{"formula": "Ga2Al4Sr", "sg": "Pmm2", "xc": "HSE06", "remark": "doubtful: it includes the strain energy of another functional's geometry", "energy of mixing from SrGa6 and SrAl6 in the P4/mmm structure [meV/atom]": -25.61}